First-principles data

[r2SCAN+rVV10] amorphous 51.3HfO₂-16.4Al₂O₃-15.1Ta₂O₅-17.1ZrO₂ (mol%) (remark: a learned potential made the glass): density = 7.431 g/cm³, Young's modulus = 134 GPa, mean coordination of the cations = 5.88, mean bond length = 2.021 Å, formation energy = -3.43 eV/atom
[r2SCAN+rVV10] amorphous 86.9In₂O₃-13.1ZnO (mol%) (remark: a learned potential made the glass): density = 6.777 g/cm³, Young's modulus = 106 GPa, mean coordination of the cations = 5.49, mean bond length = 2.152 Å, formation energy = -1.76 eV/atom
[r2SCAN+rVV10] amorphous Hf55Si34Al11 oxynitride with 50% N (remark: a learned potential made the glass): density = 7.147 g/cm³, Young's modulus = 166 GPa, mean coordination of the cations = 5.14, mean bond length = 2.001 Å, formation energy = -2.39 eV/atom
[r2SCAN+rVV10] amorphous 70.5SnO₂-13.6In₂O₃-15.9ZrO₂ (mol%) (remark: a learned potential made the glass): density = 6.448 g/cm³, Young's modulus = 117 GPa, mean coordination of the cations = 5.87, mean bond length = 2.096 Å, formation energy = -2.02 eV/atom
[r2SCAN+rVV10] amorphous 71.8HfO₂-28.2Ta₂O₅ (mol%) (remark: a learned potential made the glass): density = 8.395 g/cm³, Young's modulus = 108 GPa, mean coordination of the cations = 5.98, mean bond length = 2.043 Å, formation energy = -3.38 eV/atom
[r2SCAN+rVV10] amorphous 27.4Al₂O₃-51.9ZrO₂-20.7La₂O₃ (mol%) (remark: a learned potential made the glass): density = 5.075 g/cm³, Young's modulus = 118 GPa, mean coordination of the cations = 5.95, mean bond length = 2.170 Å, formation energy = -3.55 eV/atom
[r2SCAN+rVV10] amorphous 31.6Ta₂O₅-38.2HfO₂-30.3BaO (mol%) (remark: a learned potential made the glass): density = 7.609 g/cm³, Young's modulus = 89.6 GPa, mean coordination of the cations = 6.48, mean bond length = 2.261 Å, formation energy = -3.33 eV/atom
[r2SCAN+rVV10] amorphous 41.6HfO₂-19.5La₂O₃-28.6SiO₂-10.4Al₂O₃ (mol%) (remark: a learned potential made the glass): density = 6.036 g/cm³, Young's modulus = 107 GPa, mean coordination of the cations = 5.66, mean bond length = 2.140 Å, formation energy = -3.53 eV/atom
[r2SCAN+rVV10] amorphous Si₀.₇₇Al₀.₂₃O₀.₄₅N₀.₉₅₇ (remark: a learned potential made the glass): density = 3.017 g/cm³, Young's modulus = 213 GPa, mean coordination of the cations = 4.04, mean bond length = 1.748 Å, formation energy = -1.67 eV/atom
[r²SCAN] amorphous Co₅₀Fe₂₅B₂₅ (remark: a learned potential made the glass): density = 7.894 g/cm³, mean coordination = 12.2, mean bond length = 2.402 Å, formation energy = -0.0127 eV/atom
[r2SCAN+rVV10] amorphous 75.1HfO₂-15.6Al₂O₃-9.2SiO₂ (mol%) (remark: a learned potential made the glass): density = 7.505 g/cm³, Young's modulus = 143 GPa, mean coordination of the cations = 5.68, mean bond length = 2.010 Å, formation energy = -3.53 eV/atom
[r2SCAN+rVV10] amorphous 50.8Al₂O₃-23.8HfO₂-17.5ZrO₂-7.9Y₂O₃ (mol%) (remark: a learned potential made the glass): density = 4.857 g/cm³, Young's modulus = 154 GPa, mean coordination of the cations = 5.30, mean bond length = 1.973 Å, formation energy = -3.44 eV/atom
[r2SCAN+rVV10] amorphous 69SiO₂-31CaO (mol%) (remark: a learned potential made the glass): density = 2.523 g/cm³, Young's modulus = 67.3 GPa, mean coordination of the cations = 4.55, mean bond length = 1.915 Å, formation energy = -3.10 eV/atom
[r2SCAN+rVV10] amorphous 85.1SiO₂-14.9Y₂O₃ (mol%) (remark: a learned potential made the glass): density = 3.004 g/cm³, Young's modulus = 72.2 GPa, mean coordination of the cations = 4.52, mean bond length = 1.852 Å, formation energy = -3.17 eV/atom
[r2SCAN+rVV10] amorphous As₄₄Ge₂₅Se₃₁ (remark: a learned potential made the glass): density = 4.656 g/cm³, Young's modulus = 29.4 GPa, mean coordination = 2.94, mean bond length = 2.453 Å, formation energy = -0.0286 eV/atom
[r2SCAN+rVV10] amorphous 52HfO₂-18Ta₂O₅-15.3Nb₂O₅-14.7ZrO₂ (mol%) (remark: a learned potential made the glass): density = 7.170 g/cm³, Young's modulus = 102 GPa, mean coordination of the cations = 6.04, mean bond length = 2.047 Å, formation energy = -3.29 eV/atom